Simulation summary

In3Al3P5Sb [Pm], Ru substituting for In (next to 4 P), 1 in 6 by GAM (remark: doubtful: the moment doesn't fit the electron count, so bands are partly filled on this k-mesh) → net spin moment of the cell 1.222 μB, largest spin moment on one atom 0.674 μB
CsO3Br(11-20) surface [R3m, rhombohedral], film 6.4 angstroms in thickness by PBEsol+D3 (remark: doubtful: it includes the strain energy of another functional's geometry) → surface energy 0.35 J/m²
Co3PdNi2 [P4/mmm, tetragonal] by hybrid DFT (HSE06) → magnetic moment 1.28 μB per atom
alpha-NiMoO4, Fe_Ni center (site 2 of 2), 1/4 substitution by vdW-DF-cx+U → calculated gap between filled and empty levels 1.594 eV
LuIrSn [P-62m, hexagonal] by hybrid DFT (HSE06) (remark: doubtful: it includes the strain energy of another functional's geometry) → formation energy -0.95 eV per atom
Li4SeO5 [C2/c], Nb substituting for Se, 1 in 4 by SCAN (remark: doubtful: it includes the strain energy of another functional's geometry) → substitution energy -4.84 eV
ScCuSe2(11-20) surface [P3m1, trigonal], film 15.5 angstroms in thickness by r²SCAN+SOC (remark: doubtful: it includes the strain energy of another functional's geometry) → surface energy 0.59 J/m²
Hf2TiPt2Ni2As4 [Pm, monoclinic] by DFT (r2SCAN) → lattice constant a 6.411 Å, lattice constant b 3.828 Å, lattice constant c 7.389 Å
TaPd2 [Immm, orthorhombic], Hf_Ta center, 1/9 substitution by r²SCAN+SOC → density of states within about 0.4 eV of the Fermi level 0.550 states/eV per atom
SrPt3P [C2/m], neutral Pt interstitial, 30-atom cell, from the pure elements by PET-OMat-S (machine-learned potential) → formation energy 1.42 eV
Ba2SrAg(010) surface [Pnma, orthorhombic], film 11.1 angstroms in thickness by r²SCAN+SOC → calculated band gap 0.00 eV
HfZr3Ti2N4 [Cm, monoclinic] by DFT (r2SCAN) → density 7.496 g/cm³, mean distance to the nearest neighbour 2.116 Å, lattice constant a 10.14 Å, lattice constant b 4.664 Å, lattice constant c 6.202 Å, β of the conventional cell 114.2 °
ordered MgS0.25Te0.75 [Pmn2_1, orthorhombic], As_S center, 1/4 substitution by MS1 → net spin moment of the cell 0.999 μB, largest spin moment on one atom 0.294 μB
TiMnRhSn [F-43m, cubic], V_Sn⁰ center, 32-atom cell, chemical potentials of the pure elements by DFT (r2SCAN) (remark: doubtful: it includes the strain energy of another functional's geometry) → formation energy 2.75 eV
In4SSe2Te3 [Cm, monoclinic], Sb_Te center (site 1 of 3), 1/9 substitution by HSE06+D3(BJ) → substitution energy 1.28 eV
Ca2SnTe3(010) surface [Immm, orthorhombic], film 9.5 angstroms in thickness by DFT (r2SCAN) → ionization energy 4.61 eV
HfTi4MoSi4 [P4/m, tetragonal] by vdW-DF-C09 → density of states within about 0.4 eV of the Fermi level 0.520 states/eV per atom
BeZn3Se2S2 [Cmm2, orthorhombic] by DFT (r2SCAN) → volume 19.7 Å³ per atom
LiTl2GaF6 [P-3m1, trigonal], Li_i⁰ center, 30-atom cell, chemical potentials of the pure elements by DFT (r2SCAN) → formation energy 0.40 eV
MgCdZnS3 [P63mc], (10-10) surface, 6.9 Å film by DFT (PBEsol) → surface energy 0.73 J/m²
Mg2CdZn2Se5(100) surface [I-4m2, tetragonal], film 4.1 angstroms in thickness by r²SCAN+D4 → ionization energy 6.00 eV
NdPdGe2 [Cmcm, orthorhombic] by hybrid DFT (HSE06) → calculated band gap 0.00 eV
In3GaPAs3 [P3m1], (11-20) surface, 4.2 Å film by r²SCAN+D4 → surface energy 0.56 J/m²
YCo4Sn6 [I-42m, tetragonal] by MS-PBEl → density of states within about 0.4 eV of the Fermi level 0.551 states/eV per atom
YRhZn, (10-10) film, about 12 Å thick (on the ordered crystal's own axes) by BEEF-vdW → calculated band gap 0.00 eV
Hf2Ta2CN3(11-20) surface [P-3m1, trigonal], film 7.7 angstroms in thickness by DFT (r2SCAN) → mean distance to the nearest neighbour 2.124 Å, distance between the film's outermost nuclei 6.141 Å, shortest distance between two atoms 2.010 Å
In2GaN3 [P31m], neutral Ga vacancy, 36-atom cell by DFT (r2SCAN) → median energy of the optical transitions 1.663 eV
NbMoSe4 [Cm, monoclinic] by r²SCAN+D3(BJ) → lattice constant a 5.862 Å, lattice constant b 3.385 Å, lattice constant c 12.89 Å, density 6.630 g/cm³, mean distance to the nearest neighbour 2.560 Å, mean distance from Mo to its 6 nearest neighbours 2.543 Å
ScIrGa2(001) surface [P2_1/m, monoclinic], film 9.6 angstroms in thickness by WC → density of states within about 0.2 eV of the Fermi level 0.473 states/eV per atom
CsSnF2Br [Cm, monoclinic] by HSE12s (remark: doubtful) → electron effective mass 0.57 electron masses
Hf2ZrC3 [C2/m, monoclinic], V_Zr⁰ center, 24-atom cell, chemical potentials of the pure elements by hybrid DFT (HSE06) (remark: doubtful: it includes the strain energy of another functional's geometry) → formation energy 10.94 eV
La2AsSe [P4/mmm], P substituting for Se, 1 in 8 by DFT (r2SCAN) → lattice constant a 4.349 Å, lattice constant c 6.143 Å, mean distance from the doped site to its 6 nearest neighbours 2.988 Å, change in volume per atom -0.026 %